DFT results

When the sublimation 1/2 In2(C2H6NO)2(Et)4(s) → InC6H16NO(g) (C2H6NO has SMILES NCC[O-]) (hypothetical P21/c molecular crystal with 2 formula units in the primitive cell, packing taken from the Al analog) is calculated with rev-vdW-DF2 (remark: this method missed its lab check on differences between like compounds), the ZPE(gas) − ZPE(crystal) is -2.9 kJ mol⁻¹.
When the sublimation Hf2(acac)2(OiPr)6(s) → Hf2(acac)2(OiPr)6(g) (P-1 molecular crystal, 1 f.u. per primitive unit cell, hypothetical packing using the Zr analogue as template) is calculated with rev-vdW-DF2 (remark: this method missed its lab check on differences between like compounds), the ZPE(gas) − ZPE(crystal) is -4.6 kJ mol⁻¹.
We ran rev-vdW-DF2 on the sublimation 1/3 Sn3(Me)6S3(s) → SnC2H6S(g) (molecular crystal, space group P21/c, 8 formula units per primitive cell) (remark: this method missed its lab check on differences between like compounds) and found that its ZPE(gas) − ZPE(crystal) is -5.2 kJ mol⁻¹.
When the transfer of ZnBr2 from the crystal to the gas phase (framework structure, space group I41/acd, Z = 16 per primitive cell) is calculated with rev-vdW-DF2 (remark: this method missed its lab check on differences between like compounds), the ZPE(gas) − ZPE(crystal) is -1.8 kJ mol⁻¹.
When solid Cr(C6H7N)(CO)3 (C6H7N has SMILES Nc1ccccc1) (P-1 molecular crystal with 2 formula units in the primitive unit cell) is calculated with rev-vdW-DF2 (remark: this method missed its lab check on differences between like compounds), the ZPE(gas) − ZPE(crystal) is -5.0 kJ mol⁻¹.
We ran rev-vdW-DF2 on the sublimation Au2(C10H17N2)2(s) → Au2(C10H17N2)2(g) (C10H17N2 has SMILES CC1(C)CC2CC(C)(C)[N-]C2=N1) (Pbca molecular crystal, 4 f.u. per primitive cell) (remark: this method missed its lab check on differences between like compounds) and found that its ZPE(gas) − ZPE(crystal) is -0.2 kJ mol⁻¹.